First-principles data

With PET-MAD-S 1.6 (machine-learned potential), we obtain for monoclinic Cd4 S3 Te1 (space group Cm) an arithmetic mean of the Voigt and Reuss shear moduli of 14.40 GPa, a Young's modulus (Voigt–Reuss–Hill average) of 39.57 GPa, a Poisson's ratio (Voigt–Reuss–Hill average) of 0.374, an aggregate compressional wave velocity V_P of 3.754 km s⁻¹, an isotropic aggregate V_S of 1.685 km s⁻¹ and a Debye temperature Θ_D from the average sound velocity of 187.3 K.
With vdW-DF-cx, we obtain for a substitutional As impurity at the Ge site in monoclinic Ge1 Si2 Sn2 (space group C2/m) (substituted fraction x = 1/6) (remark: doubtful: it includes the strain energy of another functional's geometry) a substitutional energy of 0.3 eV.
Calculations on Ge substituting for Ir in fcc Ir (space group Fm-3m) (1 in 27) with r²SCAN yield a density of states N(E) averaged over approximately E_F ± 0.4 eV of 0.879 states/eV per atom.
With WC, we obtain for cubic Te1 V3 (space group Pm-3n) a Poisson's ratio (Voigt–Reuss–Hill average) of 0.272, an aggregate compressional wave velocity V_P of 6.362 km s⁻¹, an isotropic aggregate V_S of 3.561 km s⁻¹ and a Debye temperature Θ_D from the average sound velocity of 483.0 K.
With HSE06, we obtain for the (11-20) face of hematite (iron(III) oxide) (9.4 Å thick) a CBM depth below vacuum of 5.6 eV. Experimentally, Fe2O3 (α, R-3c) has an electron affinity of 4.5 eV.
Calculations on a neutral Bi-on-Sc antisite in tetragonal Bi1 Sc2 Sn3 (space group I41/amd) (calculated in a cell of 24 atoms) with GGA-PBEsol yield a density of states N(E) averaged over approximately E_F ± 0.4 eV of 0.515 states/eV per atom.
Calculations on a neutral missing Ge atom (next to 3 Si and 1 Sn) in monoclinic C1 Ge1 Si1 Sn1 (space group Pm) (calculated in a cell of 32 atoms) with GGA-PBEsol yield a density of states N(E) averaged over approximately E_F ± 0.4 eV of 0.147 states/eV per atom.
Calculations on a substitutional Se impurity at the Bi site in tetragonal Bi1 Mg1 Rb1 (space group P4/nmm) (substituted fraction x = 1/8) with TM yield a substitutional energy of -0.8 eV.
Calculations on the (110) surface of MgRuNiGa (space group F-43m) (4.2 Å film) with optB86b-vdW yield a vacuum work function of 3.9 eV.
Calculations on a neutral O interstitial in orthorhombic La1 N2 O1 Ta1 (space group Pbcm) (calculated in a cell of 40 atoms) with r²SCAN yield a greatest distance moved by any host atom of 0.496 Å.
With HSE06, we obtain for monoclinic Cu1 La1 O3 (space group P21/c) a length of lattice vector a of 7.120 Å, a b lattice parameter of 5.038 Å, a lattice parameter c of 9.334 Å, a density of 5.521 g/cm³, a ⟨d_NN⟩ of 1.923 Å and a β (conventional cell) of 115.9 deg.
Calculations on a (100)-oriented orthorhombic silver thiogallate surface (space group Pmn21) (5.8 Å thick) with MGGAC yield an ionization potential (IP) of 6.2 eV.
Calculations on a neutral missing Ti atom (site 3 of 3) in orthorhombic Nb1 O8 Ti3 (space group Pmm2) (calculated in a cell of 24 atoms) with r²SCAN yield an average outward breathing displacement of the defect's nearest neighbours of 0.181 Å and a greatest distance moved by any host atom of 0.372 Å.
Calculations on monoclinic C2 N4 Nb3 Ti3 (space group Pm) with GGA-PBEsol yield a density of states N(E) averaged over approximately E_F ± 0.4 eV of 0.392 states/eV per atom.
With HISS, we obtain for a (11-20)-oriented trigonal O6 Pt1 Sr1 Te1 surface (space group P312) (7.9 Å thick) (remark: doubtful: it includes the strain energy of another functional's geometry) a surface energy of 1.7 J/m^2.
With GGA-PBEsol, we obtain for a substitutional Ru impurity at the Ir site in cubic Al1 Cu1 Ir1 Mg1 (space group F-43m) (substituted fraction x = 1/8) (remark: doubtful) a density of states N(E) averaged over approximately E_F ± 0.4 eV of 0.371 states/eV per atom.